Sn2ZnBeAs4(100) surface in I-4, 8.6-Å-thick slab by DFT-PBEsol → ionization potential 4.7 eV
tin disulfide in C2/m, P dopant on a S site, on 1 of 24 sublattice sites by r²SCAN+D3(BJ) → calculated widest gap in the density of states around E_F 1.392 eV, calculated highest occupied to lowest unoccupied eigenvalue gap 1.392 eV; vs expt.: undoped SnS2 (P-3m1): band gap = 2.2 eV (298 K, direct)
Ti3Ni4Si4 in C2/m, neutral Ti-on-Ni antisite, 33-atom cell, from the pure elements by DFT-PBEsol → formation energy 2.0 eV
Pd9NbTi2 in P4/mmm, neutral missing Nb atom, 48-atom supercell by DFT-r2SCAN (remark: doubtful) → density of electronic states g(E) within roughly 0.4 eV on either side of the Fermi level 0.584 states/eV per atom
HfIn2SiO7 in Cm, Ge dopant on an In site, on 1 of 6 sublattice sites by r²SCAN+rVV10 → calculated widest gap in the density of states around E_F 3.290 eV, calculated highest occupied to lowest unoccupied eigenvalue gap 0.000 eV
β-MoGe2 in I4/mmm, Ta substituting for Mo, 1 in 9 by r²SCAN+rVV10 → energy of substitution 0.0 eV
Mo6Ta5Zr in Immm by DFT-PBEsol (remark: without LO-TO splitting) → ω_max(Γ) 244 cm⁻¹
CdCu2SiS4(100) surface in I-42m, 13.5-Å-thick slab by DFT-HSE06 → mean nearest-neighbour distance 2.198 Å, slab thickness d between the centres of the outermost atoms 13.82 Å, shortest interatomic distance d_min 2.072 Å
V2Ni3 in Cmcm by DFT-r2SCAN → cell volume per atom 11 Å³ per atom
La3GaO in P4/mmm by DFT-r2SCAN → unit cell dimension a 3.820 Å, lattice constant c 8.356 Å, density 6.841 g cm⁻³, mean nearest-neighbour distance 2.638 Å, shortest interatomic distance d_min 2.422 Å
In5CuAg8 in P3m1 by DFT-HSE06 → density of electronic states g(E) within roughly 0.4 eV on either side of the Fermi level 0.253 states/eV per atom
MoW2TaS8 in Cm, neutral missing S atom (site 4 of 8), 24-atom cell, μ_i = μ_i(pure element) by MACE-MPA-0 (machine-learned potential) (remark: doubtful: it includes the strain energy of another functional's geometry) → formation energy 2.6 eV
AlIn2As3(100) surface in C2, 18.9-Å-thick slab by PET-OMat-S+D3(BJ) (machine-learned potential) → surface energy 0.8 J m-2
HgTlCl3 in Pnma by DFT-PBEsol → formation energy from the elements -0.8 eV per atom
CaLi4Sb2(11-20) surface in R-3m, 9.3-Å-thick slab by DFT-PBEsol → ionization potential 3.9 eV
VIr2 in I41/amd, (001) surface, 5.8 Å film by DFT-r2SCAN → mean nearest-neighbour distance 2.659 Å, slab thickness d between the centres of the outermost atoms 3.767 Å, shortest interatomic distance d_min 2.654 Å
W3V3Nb2 in Cmmm by MACE-MPA-0 (machine-learned potential) → G_H 73.28 GPa, Young's modulus (Voigt–Reuss–Hill average) 199.8 GPa, maximum phonon frequency at Γ (simulation cell) 271.6 cm⁻¹, energy relative to the composition-weighted average of V5W3 and Nb5W3 in their Cmmm forms 31.34 meV per atom, VRH Poisson's ratio 0.363, polycrystalline P-wave velocity 5.395 km s⁻¹
MgCoAs in Pnma, (010) surface, 3.9 Å film by HISS (remark: doubtful) → EA 3.5 eV
ytterbium(II) bromide(010) surface in Pnnm, 6.8-Å-thick slab by DFT-HSE06 (remark: 4f levels left out) → ionization potential 8.2 eV
BiIrO4 in P21/c by DFT-HSE06 → density of electronic states g(E) within roughly 0.4 eV on either side of the Fermi level 0.378 states/eV per atom
Ag3K3Sb2 in R-3m by vdW-DF3-opt2 → calculated band-gap energy 1.1 eV
Sn4Ni15Sb in P4/mmm, Zn dopant on a Ni site (site 5 of 6), with 6.67% zinc by DFT (LDA) (remark: doubtful: the average over energy may be far from the value at the Fermi level itself, and can even change the other way) → density of electronic states g(E) within roughly 0.4 eV on either side of the Fermi level 0.667 states/eV per atom
Sn2RhZnSr(100) surface in P4/nmm, 9.1-Å-thick slab by WC → density of electronic states g(E) within roughly 0.2 eV on either side of the Fermi level 0.559 states/eV per atom
La2CuSn6 in Amm2, (010) surface, 6.7 Å film by HISS (remark: doubtful) → density of electronic states g(E) within roughly 0.2 eV on either side of the Fermi level 0.336 states/eV per atom